tetragonal ScNi4As2 [P42/mnm], Y_Sc defect, 1/4 substitution by HSE12 → density of states within about 0.4 eV of the Fermi level 0.434 states/eV per atom
orthorhombic Ru4BeSn7 [Imma], dopants far apart by PBEsol → density of states within about 0.4 eV of the Fermi level 0.662 states/eV per atom
trigonal Y3NiGa3Sn2 [P31m] by r2SCAN+SOC → density of states within about 0.4 eV of the Fermi level 0.441 states/eV per atom
Ti4Ni4Ge3Si5 [Pm], Mn substituting for Ni (site 1 of 4), 1 in 8 by HSE06 → density of states within about 0.4 eV of the Fermi level 0.392 states/eV per atom
rhombohedral Nb4W2RuCu [R-3m], neutral V_Nb defect (next to 3 Cu, 1 Ru and 4 W), 32 atoms per supercell by HSE06 → density of states within about 0.4 eV of the Fermi level 0.463 states/eV per atom
tetragonal Sr2Pt4NiSi3 [P-4m2], Sn_Si defect (5-fold site), 1/12 substitution by r2SCAN+SOC → density of states within about 0.4 eV of the Fermi level 0.597 states/eV per atom
hexagonal Nb2W5C2N5 [P-6m2], P_N defect (site 3 of 3), 20% P substitution by mBEEF → density of states within about 0.4 eV of the Fermi level 0.315 states/eV per atom
tetragonal ZrTa3C4 [I4/mmm] by PBEsol → density of states within about 0.4 eV of the Fermi level 0.295 states/eV per atom
tetragonal Yb2CdS4 [I41/amd], neutral V_Cd defect, 28 atoms per supercell by r2SCAN+D4 (remark: doubtful: the average over energy may be far from the value at the Fermi level itself, and can even change the other way) → density of states within about 0.4 eV of the Fermi level 2.757 states/eV per atom
tetragonal Mn2Ni4Au2N [I4/mmm] by LDA (remark: not the ground state) → density of states within about 0.4 eV of the Fermi level 0.759 states/eV per atom, spin polarisation near the Fermi level -23.92 %, largest spin moment on one atom 3.054 μB
Ti4N [Pm-3m], neutral Ti vacancy (12-fold site), 35-atom cell by r2SCAN → density of states within about 0.4 eV of the Fermi level 0.914 states/eV per atom
hexagonal Sc3Ru2IrAl3 [P-62m] by r2SCAN → density of states within about 0.4 eV of the Fermi level 0.630 states/eV per atom
rhombohedral Ba6PdAu2Ag [R3] by HISS → density of states within about 0.4 eV of the Fermi level 0.573 states/eV per atom
triclinic In7N6As [P1], neutral V_N defect (site 3 of 6), 28 atoms per supercell by r2SCAN → density of states within about 0.4 eV of the Fermi level 0.141 states/eV per atom
Y2Zr2N3 [P-1], neutral Zr-on-Y antisite, 35-atom cell by PBEsol → density of states within about 0.4 eV of the Fermi level 0.376 states/eV per atom
orthorhombic BaCu3O4 [Cmmm] by PBEsol → density of states within about 0.4 eV of the Fermi level 0.328 states/eV per atom, spin polarisation near the Fermi level 4.51 %, largest spin moment on one atom 0.206 μB
tetragonal TaCuGa2 [P4/mmm], Hf_Ta defect, 1/8 substitution by vdW-DF3-opt2 → density of states within about 0.4 eV of the Fermi level 0.246 states/eV per atom
orthorhombic HfTa3Si2 [Fmm2], neutral Hf_Ta defect (next to 4 Hf, 4 Si and 7 Ta), 36 atoms per supercell by r2SCAN → density of states within about 0.4 eV of the Fermi level 0.517 states/eV per atom
rhombohedral Co2Ag2Cu [R3m], neutral Co_Ag defect (next to 6 Ag, 3 Co and 3 Cu), 35 atoms per supercell by r2SCAN → density of states within about 0.4 eV of the Fermi level 0.539 states/eV per atom, spin polarisation near the Fermi level -51.51 %, net spin moment of the cell 28.94 μB, largest spin moment on one atom 2.077 μB
tetragonal MgW4Ir5 [P4/mmm] by BEEF-vdW (remark: doubtful) → density of states within about 0.4 eV of the Fermi level 0.578 states/eV per atom
trigonal Co5Ni3Ag2 [P3m1] by HSE12s → density of states within about 0.4 eV of the Fermi level 0.265 states/eV per atom, spin polarisation near the Fermi level -15.21 %, largest spin moment on one atom 2.417 μB
rhombohedral La8SnSb3Te4 [R-3m] by HSE06 → density of states within about 0.4 eV of the Fermi level 0.324 states/eV per atom
tetragonal Sr2Ti2O5 [P4/mmm], neutral V_Sr defect (8-fold site), 36 atoms per supercell by HSE06 → density of states within about 0.4 eV of the Fermi level 0.227 states/eV per atom
monoclinic Ta6Nb2CN3 [P2/m] by HSE06 → density of states within about 0.4 eV of the Fermi level 0.342 states/eV per atom